Calculated properties

| Formula | Space group | Theory | Energy above the rivals' mixture by the RPA [meV per atom] |
|---|---|---|---|
| HgBeS$_{2}$ | I-42d, no. 122 | the RPA on the rivals' mixture (on r2SCAN's orbitals) | 44 |